Computed values

monoclinic C7H9NO (P21/c) by r²SCAN+rVV10 -> hole effective mass along b 1.8 m0, m_h at 7° to the (100) plane normal 3.0 m0, m_h* (7° from c) 4.0 m0